Calculated properties

At the r2SCAN+rVV10 level, tetragonal (P42/nmc) Hf0.5Zr0.5O2 with Sr on 3.12% of the cation sites and compensating vacancies on 1.56% of the O sites (clamped to the polar phase's (001) plane at -3% biaxial strain, in its own lowest orientation, one quasi-random Zr16Hf15SrO63 cell) shows a Born effective charge Z* of Sr (average) of 2.65 e, a Born effective charge Z* of Hf (average) of 5.27 e, a Born effective charge Z* of Zr (average) of 5.40 e and a Born effective charge Z* of O (average) of -2.67 e.
At the r2SCAN+rVV10 level, monoclinic (P21/c) HfO2 with Sr on 6.25% of the cation sites and compensating vacancies on 3.12% of the O sites (clamped to the polar phase's (001) plane at 0% biaxial strain, in its own lowest orientation, one quasi-random Hf30Sr2O62 cell) shows a Born effective charge Z* of Sr (average) of 2.63 e, a Born effective charge Z* of Hf (average) of 5.08 e and a Born effective charge Z* of O (average) of -2.54 e.
At the r2SCAN+rVV10 level, HfO2:Sr (Pca2₁, 3.12% cation-site substitution, 1.56% of O sites vacant for charge balance) ((111) layer biaxially strained by +1%, one Hf31SrO63 quasirandom cell, no configurational averaging) shows a Born effective charge Z* of Sr (average) of 2.64 e, a Born effective charge Z* of Hf (average) of 5.17 e and a Born effective charge Z* of O (average) of -2.59 e.
According to r2SCAN+rVV10, ZrO2:Sr (Pca2₁, 6.25% cation-site substitution, 3.12% of O sites vacant for charge balance) ((111) layer biaxially strained by -2%, one Zr30Sr2O62 quasirandom cell, no configurational averaging) has a Born effective charge Z* of Sr (average) of 2.64 e, a Born effective charge Z* of Zr (average) of 5.32 e and a Born effective charge Z* of O (average) of -2.66 e.